{"compound": "Li-rich antiphase boundary on (1 0 0) with displacement vector 1/2[1 -1 0] in L12 Al3Li", "method": "RPBE", "remark": "not checked against measurements", "areal energy of the APB, μ_Al equal to the energy per atom of elemental Al [J m-2]": 0.153}
{"compound": "Mo-rich antiphase boundary on (0 0 1) with displacement vector 1/3[0 0 -1] in C11b MoSi2", "method": "r2SCAN", "remark": "not checked against measurements", "areal energy of the APB, μ_Si equal to the energy per atom of elemental Si [J m-2]": 2.133}
{"compound": "a fault with a vector of about [0.58 -0.66 0.5], which began as the Rh-rich antiphase boundary on (2 1 0) with displacement vector 1/2[1 -1 1] in CsCl-type RhAl", "method": "RPBE", "remark": "not checked against measurements; it slid to another displacement vector as it relaxed", "areal energy of the APB, μ_Al equal to the energy per atom of elemental Al [J m-2]": 2.403}
{"compound": "Al-rich APB in CsCl-structure OsAl, boundary plane (1 1 1), APB vector 1/2[1 -1 1]", "method": "r2SCAN", "remark": "not checked against measurements", "areal energy of the APB, μ_Al equal to the energy per atom of elemental Al [J m-2]": -0.194}
{"compound": "the antiphase boundary on (1 1 1) with displacement vector 1/2[1 -1 0] in L12 Al3Lu", "method": "RPBE", "remark": "not checked against measurements", "excess energy per unit area of the APB [J m-2]": 0.519}
{"compound": "Al-rich antiphase boundary on (1 0 0) with displacement vector 1/2[1 -1 0] in L12 Al3Sc", "method": "PBEsol", "remark": "not checked against measurements", "areal energy of the APB, μ_Al equal to the energy per atom of elemental Al [J m-2]": 0.344}
{"compound": "the a fault with a vector of about [0.35 -0.38 0.46], which began as the antiphase boundary on (2 3 1) with displacement vector 1/2[1 -1 1] in CsCl-type NiAl", "method": "r2SCAN", "remark": "not checked against measurements; it slid to another displacement vector as it relaxed", "excess energy per unit area of the APB [J m-2]": 0.783}